formula  symmetry  system  method  remark  result
Cu2InGaTe4(0 0 1) surface  I-42m  terminated by half a plane of Cu over 2 Te, from the bulk band edges  r2SCAN+rVV10  -  electron affinity χ 4.3 eV
ordered Mg0.75Cd0.25Te  P-4m2  magnesium vacancy, 2f site at (0.5, 0.5, 0.25)  r2SCAN+rVV10 with HSE06 band edges  -  unpaired electron count at charge +2 0.00; unpaired electron count at charge -1 1; unpaired electron count at charge -2 0.00
tetragonal SnO(0 0 1) surface  -  terminated by Sn over 2 O  r2SCAN+rVV10  -  outward relaxation of surface Sn atoms relative to the slab center 0.02 Å
Sr2PtSn2(0 1 0) surface  C2/m  terminated by Sr2PtSn2 over Sr2PtSn2  r²SCAN  -  vacuum work function 3.3 eV
HP2-SiS2(1 0 0) surface  P2_1/c  terminated by 2 S over Si, from the bulk band edges  r²SCAN  -  electron affinity χ 4.1 eV
emplectite BiCuS2  -  substitutional fluorine impurity at the sulfur site, multiplicity 4, Wyckoff letter c, fractional position 0.38, 0.25, 0.68  r2SCAN+rVV10 with HSE06 band edges  further charges may be stable  charge-state transition level (+1/0) referenced to the VBM 1.28 eV; charge-state transition level (+1/0) under the CBM 0.01 eV
CuAuGa2O4(10-12) surface  P-6m2  terminated by half a plane of O over AuO, from the bulk band edges  HSE  -  IP 6.2 eV
Zr2WO4(PO4)2  Pbcn  substitutional chlorine impurity at the oxygen site, on the 8d position, fractional coordinates 0.15, 0.04, 0.93  r2SCAN with HSE06 band edges  -  PL FWHM (300 K, hole capture, initial charge 0) 0.81 eV